DFT results

Crystal	Symmetry	Case	Method	Remark	Result
trigonal Nb₂W₂VC₅	P3m1, trigonal	-	PET-OMat-S (machine-learned potential)	-	Hill shear modulus 159.7 GPa; Young's modulus (Voigt–Reuss–Hill average) 409.4 GPa; C11 538.9 GPa; C12 187.3 GPa; C13 163.5 GPa; C33 722.2 GPa
rhombohedral TiNb₃C₃	R3m, rhombohedral	-	MACE-MPA-0 (machine-learned potential)	without LO-TO splitting	highest phonon wavenumber at q = 0 (without LO–TO splitting) 619 cm⁻¹
orthorhombic VPd	Pmma, orthorhombic	uniaxial [100] strain of +1.5%	MEAM (force field)	-	volume 14.4 Å³ per atom
rhombohedral RbIBr₂	R-3m, rhombohedral	-	GGA-PBEsol	-	static εr 5.6
Heusler MnCu₂Sb	-	-	r²SCAN	-	total magnetic moment per atom 1.04 μ_B/atom
monoclinic HgCu₃O₂	P2, monoclinic	-	r²SCAN	without LO-TO splitting	highest phonon wavenumber at q = 0 (without LO–TO splitting) 681 cm⁻¹
CdRhNiHg	F-43m	-	HISS	-	lowest ω_opt(Γ) (< 0 if imaginary) 140.1 cm⁻¹
RhCu2Al4	I4/mmm	-	GGA-PBEsol	-	C33 165.7 GPa; C44 101.1 GPa; Poisson's ratio from the Hill-averaged bulk and shear moduli 0.296; polycrystalline P-wave velocity 6.315 km s⁻¹; polycrystalline shear wave velocity 3.397 km s⁻¹; Debye temperature from elastic wave velocities 464.3 K
Sb2Se2Te	R3m	-	r2SCAN+rVV10	-	calculated band gap 0.53 eV
PdAu3	I4/mmm	-	N12	without LO-TO splitting	highest phonon wavenumber at q = 0 (without LO–TO splitting) 170 cm⁻¹
Ba2HgO2Cl2	C2/m	-	MACE-MPA-0+D3(BJ) (machine-learned potential)	-	lowest ω_opt(Γ) (< 0 if imaginary) 67.83 cm⁻¹
orthorhombic Li₃Cu₂	Fmmm, orthorhombic	-	r²SCAN	-	calculated band gap 0.00 eV
tetragonal YNiHgGe₂	I-4m2, tetragonal	-	HSE	-	volume 18.5 Å³ per atom
cubic Ta₂WRu	F-43m, cubic	-	LDA	-	volume 15.5 Å³ per atom
tetragonal Ir₆SiGe	I-42m, tetragonal	uniaxial [001] strain of +2.25%	HSE	-	volume 13.9 Å³ per atom
cubic Co₄Al₅Si₃	P-43m, cubic	-	revTPSS	-	mean density of states in a window of roughly ±0.4 eV centred on EF 0.630 states/eV per atom